DFT results

Crystal, Space group, System, Theory, Result, experiment
face-centered cubic Au, -, -, r²SCAN, density of states within about 0.2 eV of the Fermi level 0.270 states/eV per atom; mean Fermi velocity 14.26 10⁵ m/s; shear modulus (Hill average) 18.36 GPa; Young's modulus (Hill average) 52.99 GPa; elastic constant C11 168.9 GPa; elastic constant C12 147.2 GPa, "shear modulus 27.9 GPa (fcc), Young's modulus 78 GPa (fcc), C11 186 GPa (fcc), C12 162.98 GPa (single crystal, 296.5 K)"
C54-TiSi₂, -, -, GGA-PBEsol, longest distance from Si to its first shell of neighbours 2.767 Å, -
fluorite-type Ga₂Au, -, -1.5% equibiaxial strain in (001), GGA-PBEsol, density 10.01 g/cm³; mean distance to the nearest neighbour 2.628 Å; shortest distance from Au to its first shell of neighbours 2.628 Å; longest distance from Au to its first shell of neighbours 2.628 Å; strain normal to the (001) plane 2.100 %, -
antifluorite Rb₂S, No. 225, +0.8% equibiaxial strain in (001), PBE0@PBE, calculated band gap 3.71 eV, -